Task: estimate the rev-vdW-DF2 result for the band of the symmetric Hf-C stretch of CH bonded to two C and Hf (mixed with the skeletal bend at N bonded to two C and Hf; skeletal bend at HfH bonded to five C, N and O; 2 modes per cell) at the reacting site after the step O-Hf(C5H5)(NMe2)2* → O-HfH(C5H5)(NMe2)* + MeN=CH2 (earlier: HfCp(NMe2)3 binds at O-H and loses NMe2 as HNMe2) on SiO₂(101) (α-cristobalite, 4.9 single silanols/nm²) (simulation cell of 1.6 nm²) (remark: not checked against measurements; the product may have lower forms; less sure, as it couples to atoms that were held).
Answer: infrared intensity per cell for polarization perpendicular to the surface 1.7 km/mol

Task: estimate the r2SCAN with HSE06 band edges result for Ru on Al's site in InAl7N8 in Cm (an ordered alloy, on the 4b site with 4 N neighbours at a mean 1.90 Å) (remark: a charge may not be stable).
Answer: highest stable charge q 3 e and q_min (lowest stable charge state) -2 e

Q: What does HSE06 on r2SCAN geometries give for a Ga atom (neighbours O at 1.81, 1.83, 1.85 and 2.00 Å; nearest metal Ga at 2.83 Å; 2.19 Å from the defect) at an O vacancy (charge +2; the missing O was bonded to 2 In and 1 Ga; nearest metals In at 2.1 Å, In at 2.2 Å, Ga at 2.2 Å, In at 3.2 Å and In at 3.9 Å) in amorphous indium gallium zinc oxide with an atomic ratio of In:Ga:Zn = 4:1:1 (remark: such values missed their lab check; a learned potential made the glass)?
A: The ⁷¹Ga NMR quadrupolar coupling parameter C_Q is 32.3 MHz and the asymmetry ηQ of the quadrupole coupling tensor is 0.49.

Task: estimate the rev-vdW-DF2 result for a layer of P(ads) on Si-terminated hex-MoSi₂(10-11) (A = 1.07 nm²) (remark: the surface itself rearranges).
Answer: work function for an areal density of 7.5 adsorbates per nm² 4.99 eV, adsorbate Bader charge, averaged over the adlayer, at 7.5 adsorbates/nm² -0.69 e, work function for an areal density of 9.4 adsorbates per nm² 4.98 eV, adsorbate Bader charge, averaged over the adlayer, at 9.4 adsorbates/nm² -0.67 e, work function for an areal density of 11.2 adsorbates per nm² 4.83 eV and adsorbate Bader charge, averaged over the adlayer, at 11.2 adsorbates/nm² -0.59 e

Q: What does PBE0-D3(BJ) on r2SCAN+rVV10 geometries give for the reaction Si-O + HBr → Si-Br + H-O of one molecule with one Si-O bond in amorphous Si2N2O (at one 1.63 Å bond picked for a low transition state and for a low product, with the attacked Si bonded to 3 O and 1 N, and the leaving O to 2 Si at an angle of 120° to the bond) (remark: a learned potential made the glass)?
A: The calculated Eg(Γ) before the molecule arrives is 5.91 eV and the calculated Eg(Γ) of the cell in the reactant complex is 5.89 eV.

Task: estimate the RPBE result for silicon dangling bond with two Si neighbors and one O neighbor, near the interface between Si(001) and Al₂O₃ (0.6 Å into the Si from interface 2, the lower (001) face of Si against Al2O3, total charge 0, reaction: Si• + H2O → Si-OH + H) (remark: one path at one site in one model; the released atom ends up bonded, not free; not checked against measurements).
Answer: relative energy of the initial state (zero: separated neutral dangling bond and H₂O gas molecule) -0.32 eV

Task: estimate the PBEsol (partly with r2SCAN force constants) + T-matrix and Boltzmann transport result for Cl on O's site in beta-Ga2O3 in C2/m (threefold (two octahedral Ga neighbors) O site, charge +1, no free-carrier scattering, 1e20 defects/cm³, averaged over directions) (remark: the same calculation in r2SCAN missed its lab check on dopants that give free carriers).
Answer: lattice thermal conductivity κL at room temperature in the mass-only approximation for defect scattering 16.7 W/(m K)

Q: What does PBE0-D3(BJ) give for the gas-phase reaction ZrBr(NMe2)3 → Zr(NMe2)3 + Br (remark: not checked against measurements)?
A: The bond dissociation enthalpy, ΔH_298 is 457.5 kJ/mol and the reaction entropy at 298 K and 1 bar is 137 J/(mol K).

Q: What does r2SCAN+rVV10 give for a free-standing (001) slab of polar orthorhombic (Pca21) HfO₂ with 6 cation layers (polar axis [001], coverage of 3 H₂O per 26 Å² on each face, with 1 H⁺ per 26 Å² shifted from the positive face to the negative face) (remark: not checked against measurements; some molecules are loosely bound and turn easily; sensitive to the arrangement of H)?
A: The E_vac(P+ face) − E_vac(P− face) is 1.11 eV.

Task: estimate the r2SCAN on HSE06 geometries result for Sn on Ga's site next to a vacancy of Ga in wurtzite GaN in P63mc (charge -1, spin 1/2, about C1 symmetry, nucleus: N with 4 Ga at 1.94 to 1.96 Å, 2.97 Å from the atom with the most spin, the lower in isotropic coupling's size of 2 such).
Answer: CQ(¹⁴N) 0.06 MHz and integrated spin magnetization in the atom's Voronoi volume 0.037 electrons

Task: estimate the r2SCAN+rVV10 result for the band of the antisymmetric Mo-O stretch of O bonded to Mo (one mode per cell) at the reacting site after the step Si-H* + MoO2Cl2 → Si-MoO2Cl* + HCl on Si(111) with 100% of its topmost atoms present as Si–H (one H each) (simulation cell of 1.2 nm²) (remark: the product may have lower forms).
Answer: average length of the bonds undergoing the stretching vibration 1.687 Å and axial component of the bond's Cartesian interatomic force constant 48.7 eV/Å²

Q: What does r2SCAN+rVV10//rev-vdW-DF2 give for the CH₂NC* + O* → CHNC* + OH* step on the (0001) surface of Ru (remark: the same calculation in rev-vdW-DF2 missed its lab check)?
A: The transition-state energy relative to the separately adsorbed reactants is 1.69 eV.

Task: estimate the ωB97M-V//ωB97X-D3(BJ) result for the gas-phase dissociative ionization e⁻ + Si(nPr)Cl2 → SiCl2 + nPr⁺ (rearranged) + 2 e⁻ (remark: not checked against measurements).
Answer: 0 K thermochemical limit for the reaction 8.86 eV

Q: What does LAK on r2SCAN geometries give for an O atom (bonded to 1 In, 1 Ga and 1 Zn; to 2 In, 1 Ga and 1 Zn without the defect; 1.84 Å from the defect) at interstitial H (charge -1; as a hydroxyl; nearest metals Zn at 2.3 Å, Ga at 2.3 Å, In at 2.5 Å, Ga at 2.8 Å and In at 2.8 Å) in a-InGaZnO₄ obtained at a quenching rate of 3 K ps⁻¹ (remark: such values missed their lab check; a learned potential made the glass; it may ionize in a larger cell; metals trap two of the electrons, and in HSE06 such forms are almost never as stable as charge +1)?
A: The ¹⁷O quadrupole coupling constant (C_Q) is 3.24 MHz.

Task: estimate the r2SCAN+rVV10 result for the tetragonal P42/nmc phase of Hf₀.₅Zr₀.₅O₂ with Al (12.5% of cation sites) and Si (6.25% of cation sites), charge-balanced by vacancies on 3.12% of the O sublattice (zero external stress, random alloy modelled by one Hf₁₃Zr₁₃Al₄Si₂O₆₂ SQS) (remark: the tetragonal cell is distorted, and is tetragonal only on average).
Answer: average Born effective charge of Al 3.21 e, average Born effective charge of Hf 5.10 e, average Born effective charge of Zr 5.20 e, average Born effective charge of Si 3.67 e and average Born effective charge of O -2.49 e

Task: estimate the harmonic transition-state theory on rev-vdW-DF2 result for the dissociation of adsorbed MoNI into adsorbed MoI and N on Mo/N-terminated β-Mo₂N(001) (remark: this method missed its lab check on barriers; the barrier may be far too high, as the path may not begin at the reactant's lowest pose).
Answer: log10 of the forward rate coefficient in s⁻¹ at 200 °C 0.5, log10 of the forward rate coefficient in s⁻¹ at 300 °C 2.6, log10 of the forward rate coefficient in s⁻¹ at 400 °C 4.2 and base-10 logarithm of the per-site reverse rate constant in s⁻¹ at 300 °C and unit coverages 6.6

Task: estimate the a mean-field microkinetic model on RPBE//rev-vdW-DF2 (worse than guessing on published processes) result for TaSi₂ thermal ALD (substrate: Si-terminated TaSi₂(10-12), pulse 1: Ta(N(CH₃)₂)5, pulse 2: SiCl₄, pulse 3: H₂) (doses: 10 Pa for 2 s then 100 Pa for 10 s then 100 Pa for 10 s, with 5 s purges) (remark: this model missed its lab check; the model has no sink for the precursor's carbon, so any that stays limits growth; saturation is unsure, as dense layers rebuild the surface; no growth of TaSi2; that may be false, as this functional puts deposition too far uphill).
Answer: net Si atom uptake per ALD cycle at 100 °C 0.00 atoms/nm², net Ta atom uptake per ALD cycle at 100 °C 0.00 atoms/nm², net Si atom uptake per ALD cycle at 200 °C 0.00 atoms/nm², net Ta atom uptake per ALD cycle at 200 °C 0.00 atoms/nm², net Si atom uptake per ALD cycle at 300 °C 0.00 atoms/nm² and net Ta atom uptake per ALD cycle at 300 °C 0.00 atoms/nm²

Q: What does CCSD(T)//ωB97X-D3(BJ) give for gaseous Si(nBu)F2 (name: butyldifluorosilicon) (remark: not checked against measurements)?
A: The vertical ionisation energy (VIE) is 8.51 eV, the adiabatic IE is 6.97 eV, the VEA is 0.96 eV and the negative-ion vertical detachment energy is 2.28 eV.

Q: What does ωB97M-V/C-PCM//B3LYP-D4 give for water attack on cluster-modeled SiGe (GeH₃-SiH₃) with Ge-Si bond rupture in aqueous solution (3 additional explicit water molecules, pure water, direct pathway without an adduct) (remark: this method missed its lab check; the change with temperature is unreliable; ωB97M-V's barriers for Ge and SiGe are far above those from measured etch rates)?
A: The base-10 logarithm of the per-bond Eyring rate (s⁻¹) in neat water at 80 °C is -19.3 and the base-10 logarithm of the per-bond Eyring rate (s⁻¹) in neat water at 160 °C is -14.6.

Task: estimate the transition-state theory on rev-vdW-DF2//r2SCAN+rVV10 (no better than guessing on published processes) result for the initial uptake of HfCl4 after the inhibitor acetylacetone (enol) (100 Pa; a layer with a one-molecule gap in each cell wherever it stays) on clean Cu(111) surface versus an a-SiO₂ surface with 4.1 OH groups per nm² (at 10 Pa precursor) (remark: this method missed its lab check on sticking probabilities; first steps on ideal surfaces, not a film's selectivity; one patch of a glass that a learned potential made; the limits are for a further step that takes 1 s or no time; the slab has a lower form; this approach missed its lab check on selectivity; uptake on Cu(111) may be too high).
Answer: lower limit of log10 of the uptake-rate ratio Cu(111)/SiO₂ at 150 °C -8.7, lower limit of log10 of the uptake-rate ratio Cu(111)/SiO₂ at 250 °C -9.8, lower limit of log10 of the uptake-rate ratio Cu(111)/SiO₂ at 350 °C -10.1, upper limit of log10(R_Cu(111)/R_SiO₂) for uptake at 150 °C 0.1, upper limit of log10(R_Cu(111)/R_SiO₂) for uptake at 250 °C 0.4 and upper limit of log10(R_Cu(111)/R_SiO₂) for uptake at 350 °C 0.9

Task: estimate the ωB97M-V//ωB97X-D3(BJ) result for the gas-phase dissociation LaCp3 → LaCp2 + Cp (remark: not checked against measurements).
Answer: bond dissociation energy D_0 4.38 eV

Task: estimate the harmonic transition-state theory on r2SCAN+rVV10//rev-vdW-DF2 result for splitting of chemisorbed CH₃O into adsorbed HCHO and a hydrogen adatom on Al-terminated Al₃Ti(110) (remark: the same calculation in rev-vdW-DF2 missed its lab check on barriers).
Answer: log10 of the forward rate coefficient in s⁻¹ at 200 °C -2.3, log10 of the forward rate coefficient in s⁻¹ at 300 °C 0.2, log10 of the forward rate coefficient in s⁻¹ at 400 °C 2.0 and base-10 logarithm of the per-site reverse rate constant in s⁻¹ at 300 °C and unit coverages 8.5

Task: estimate the DFT (r2SCAN) result for I trapped at a vacancy in W in Im-3m (I next to 14 W).
Answer: minimum I-W distance 2.79 Å and off-centre distance of iodine from the closest ideal tungsten site (vacated) 0.00 Å

Q: What does DFT (r2SCAN) give for the +2 charge state of the peroxide created when holes self-trap in amorphous 3:1:1 In-Ga-Zn oxide (on atoms at most a few Å from an O site at the VB maximum, starting bond distances to Zn/Zn/In = 1.88/1.97/2.09 Å) (remark: a learned potential made the glass; not checked against measurements, and a related check on crystals missed; a single hole may be bound too weakly; one site in one model; the holes would rather be in the valence band)?
A: The correlation energy U including structural relaxation is 0.13 eV.